DFT results

When interstitial H in amorphous In-Ga-Zn oxide (In:Ga:Zn = 1:3:2) (charge -1, as a hydroxyl whose O is bonded to Zn at 1.98 Å, Ga at 2.08 Å, In at 2.21 Å, with the next O 1.47 Å from H) is calculated with DFT (r2SCAN) (remark: a learned potential made the glass; this method's wavenumbers just missed their lab check), the O-H stretching frequency in the harmonic approximation is 2725 cm⁻¹, the interatomic distance of the O–H bond is 1.016 Å and the Bader net charge on hydrogen is 0.64 e.
We ran RPBE//rev-vdW-DF2 on MoBr* + H* → Mo* + HBr* on Mo3Si (110), Si-terminated surface (remark: this method puts whole depositions too far uphill) and found that its reaction energy relative to isolated adsorbed species, without coadsorbate interactions is 1.87 eV.
We ran PBE0-D3(BJ)//ωB97X-D3(BJ) on the gas-phase ion-pair formation e⁻ + Mn(MeCp)(CO)2 → Mn(CO)2⁺ + MeCp⁻ + e⁻ (remark: not checked against measurements; a ground state's spin is unsure) and found that its minimum energy thermochemically required for the reaction at 0 K is 8.42 eV.
We ran r2SCAN+rVV10 on the band of the antisymmetric Si-N stretch of N bonded to two C and Si (one mode per cell) at the reacting site after the step N-H* + SiMe2(NMe2)2 → N-SiMe(NMe2)2* + CH4 on β-phase Si3N4 (0001) surface with areal densities of 6.0 NH2/nm² and 6.0 NH/nm² (1.5 nm² per periodic cell) (remark: not checked against measurements; the product may have lower forms) and found that its IR intensity per cell with the field normal to the surface is 0.4 km/mol.
We ran transition-state theory on HSE06-D3(BJ)//r2SCAN+rVV10 on the reaction Si-H* + MoOF4 → Si-F* + MoHOF3 on Si(100)-(2×1), with one H on each dimer atom (1.18 nm² cell, gas at 10 Pa) (remark: r2SCAN+rVV10 missed its lab check on sticking probabilities) and found that its log10 of the back-reaction rate constant in s⁻¹ at 250 °C is 3.6 and its log10 of the reaction probability at 250 °C is -9.4.
We ran r2SCAN+rVV10 on the reaction [S]* + Ru(tmm)(CO)3 → [S]Ru(tmm)(CO)2* + CO (Ru(tmm)(CO)3 = tricarbonyl(trimethylenemethane)ruthenium) at a full inhibitor layer of benzenethiol (bound by PhSH → C6H5* + S* + ½ H2; 1.9 per nm²) on Ru (0001), bare (in-plane cell area 1.57 nm²) (remark: not checked against measurements; an unconfirmed saddle) and found that its ETS relative to the separated reactants is 0.90 eV and its activation barrier from the adsorbed state is 1.54 eV.
We ran hybrid DFT (HSE06) on the complex formed by a Ga vacancy and Al incorporated on the Ga sublattice (V_Ga–Al_Ga) in wurtzite GaN (charge 0, spin 3/2, about Cs symmetry, nucleus: N with 1 Al at 1.87 Å and 2 Ga at 1.92 Å, 3.51 Å from the atom with the most spin) and found that its isotropic ¹⁴N hfcc is 11.5 MHz, its ¹⁴N anisotropic hyperfine constant b (A∥ = a + 2b) is 9.37 MHz, its e²Qq/h (¹⁴N) is 2.83 MHz, its EFG asymmetry parameter η is 0.48, its spin density integrated over the atom's Voronoi cell is 0.601 electrons and its s-projected spin magnetization within the atom's PAW sphere is 0.020 electrons.
We ran r2SCAN ΔSCF on r2SCAN+rVV10 geometries on a Cl atom (bonded to Mo; Cl-Mo 2.26 Å) of intact adsorbed MoCl5 on Mo(110), with half a layer of O in threefold hollows (2×1) (coverage 0.89 per nm²) (remark: not checked against measurements; partly dissociated, with a bond stretched by over 18%; at best metastable, as a reacted form is lower; a charge-transfer final state, so the main line may lie higher) and found that its Cl 2p3/2 binding energy shift relative to Cl bonded to H in gas-phase HCl (work function of the adsorbate-free surface added) is -4.31 eV and its final-state effect on the Cl 2p3/2 core-electron binding energy shift from Cl bonded to H in gaseous HCl, with energy scales aligned by adding the adsorbate-free surface's work function is -3.97 eV.
We ran r2SCAN+rVV10 on the reaction Si-CH3 + NH3 → Si-NH2 + CH4 of one molecule with one Si-CH3 bond in organosilicate glass (SiCOH) with CH3/Si = 1 (Si22C22O33H66 model) (mean of representative bonds, n = 3) (remark: this method missed its lab check on reaction energies; the glass is a bond-switching model) and found that its reaction energy (relative to the gas-phase molecule and pristine glass, by-product in the gas phase, negative if exothermic) is -0.70 eV.
We ran RPBE on the asymmetric 41.0° grain boundary (1 -11 7)/(3 -3 1) (Σ57) in L12 Al3Sc (remark: not checked against measurements) and found that its GB energy is 1 J/m2.
We ran DFT (r2SCAN) on an O atom (bonded to 2 In and 1 Ga; 2.83 Å from the defect) at an O vacancy holding two H (charge 0; as two H on metals; the missing O was bonded to 1 In, 1 Ga and 1 Zn; nearest metals Ga at 1.8 Å, Zn at 2.2 Å, In at 2.3 Å, Zn at 2.8 Å and Ga at 3.6 Å) in amorphous InGaZnO4 (remark: such values missed their lab check; a learned potential made the glass; includes a lasting rearrangement of the glass) and found that its oxygen-17 quadrupolar coupling C_Q is 4.74 MHz and its EFG asymmetry parameter η is 0.37.
When V_O with added S near the a-Al2O3/a-InGaZnO4 interface (d_int = 1.2 Å (in a-Al2O3, from interface #1)) is calculated with DFT (r2SCAN) (remark: one site in one model; a metastable level in HSE06; the glass itself may hold the carrier; the same calculation in HSE06 missed its lab check), the Et − Ev (+2/+1), a-InGaZnO4 is 0.50 eV.